Cu4Hg2SnGeSe8 (space group Amm2), +0.75% shear strain between [010] and [100] / r2SCAN / average nearest-neighbor distance: 2.458 angstrom / first-shell Se bond distance (max.): 2.708 angstrom
RhNiAgIn3 (space group Amm2), +2% biaxial strain in the (001) plane, other dimensions held / r2SCAN / average nearest-neighbor distance: 2.771 angstrom / shortest Ni nearest-neighbour distance: 2.688 angstrom / first-shell Ni bond distance (max.): 2.870 angstrom
Pt₃Rh (space group Pm3̄m), +2.4% biaxial strain parallel to (001), zero out-of-plane strain / r2SCAN / average nearest-neighbor distance: 2.795 angstrom / shortest Pt nearest-neighbour distance: 2.795 angstrom / first-shell Pt bond distance (max.): 2.828 angstrom
Pb₄S₃Se₂Zn (space group I4mm), keeping the Pb₄CdS₃Se₂ lattice / r2SCAN / average nearest-neighbor distance: 2.661 angstrom / average nearest-neighbor distance at the 6-coordinate Zn site: 2.809 angstrom
AuCdKS₂ (space group P2/c), keeping the KAuCdSe₂ lattice / r2SCAN / average nearest-neighbor distance: 2.591 angstrom / average nearest-neighbor distance at the 3-coordinate S site: 2.541 angstrom
AlCV₂ (space group P6₃/mmc), keeping the Ta₂AlC lattice / PBEsol / average nearest-neighbor distance: 2.298 angstrom / average nearest-neighbor distance at the 3-coordinate V site: 2.072 angstrom
NbSbTi₂ (space group Ama2), -2.25% biaxial strain parallel to (001), zero out-of-plane strain / r2SCAN / average nearest-neighbor distance: 2.644 angstrom / shortest Ti nearest-neighbour distance: 2.559 angstrom / first-shell Ti bond distance (max.): 3.321 angstrom
Ag₆Ge₂O₇ (space group P2₁), +2% uniaxial deformation along [001], cell otherwise fixed / HSE06 / average nearest-neighbor distance: 1.939 angstrom / shortest Ge nearest-neighbour distance: 1.735 angstrom / first-shell Ge bond distance (max.): 1.799 angstrom
Co₂CuIn₂ (space group R3m), keeping the Co₂Ag₂Cu lattice / PBEsol / average nearest-neighbor distance: 2.579 angstrom / average nearest-neighbor distance at the 12-coordinate In site: 2.682 angstrom
InGa6As3Sb4 (space group R3m), on the lattice of InGa6P3Sb4 / r2SCAN / average nearest-neighbor distance: 2.527 angstrom / average nearest-neighbor distance at the 4-coordinate As site: 2.503 angstrom
Ti2Co2Pd2GaAl (space group P-4m2), on the lattice of Mn2Co2Pd2GaAl / r2SCAN / average nearest-neighbor distance: 2.575 angstrom / average nearest-neighbor distance at the 8-coordinate Ti site: 2.580 angstrom
Ba2BiBr (space group R-3m), on the lattice of Ba2BiI / HSE06 / average nearest-neighbor distance: 3.562 angstrom / average nearest-neighbor distance at the 6-coordinate Br site: 3.744 angstrom